First-principles data

Compound; System; Functional; Remark; Thermochemical threshold energy at 0 K [eV]
the gas-phase dissociative ionization e⁻ + HC3N → NCC⁺ + CH + 2 e⁻; parent molecule: cyanoacetylene; B2GP-PLYP-D3(BJ)//ωB97X-D3(BJ); this method's mean absolute error is over its lab check's limit; 20.16
gas-phase dissociative ionization e⁻ + Al(iBu)Cl2 → AlCl2⁺ + iBu + 2 e⁻; -; ωB97M-V//ωB97X-D3(BJ); not checked against measurements; 11.25
dissociative electron capture by gaseous OsO2F to give OsO2⁻ and atomic fluorine; -; B2GP-PLYP-D3(BJ)//ωB97X-D3(BJ); not checked against measurements; 2.22
dissociative electron capture by gaseous ReOBr to give ReO⁻ and atomic bromine; -; B2GP-PLYP-D3(BJ)//ωB97X-D3(BJ); not checked against measurements; 2.75
gas-phase dissociative ionization e⁻ + i-Si4H10 → SiH(SiH3)2 + SiH3⁺ + 2 e⁻; -; B2GP-PLYP-D3(BJ)//ωB97X-D3(BJ); not checked against measurements; 11.13
the gas-phase ion-pair formation e⁻ + ZnMe(NSi2H6) → ZnMe⁺ + NSi2H6⁻ + e⁻; -; B2GP-PLYP-D3(BJ)//ωB97X-D3(BJ); not checked against measurements; 8.46
electron-impact dissociative attachment of WBr5 gas forming WBr4 and Br⁻; -; ωB97M-V//ωB97X-D3(BJ); not checked against measurements; -1.42
gas-phase dissociative electron attachment e⁻ + RhCp(CO) → Rh(CO)⁻ + Cp; -; r²SCAN-D4//ωB97X-D3(BJ); "not checked against measurements; a ground state's spin is unsure"; 1.62